Calculated properties

A Si dangling bond (backed by three Si, a centre of the Pb family) near the interface of SiO2 on Si(111) (model 2) (1.1 Å into the Si from interface 2) was studied in TASK (remark: one site in one model; one charge is only metastable; the same calculation in HSE06 failed its lab check), where its ε(+1/0) − E_VBM, Si equals -0.22 eV.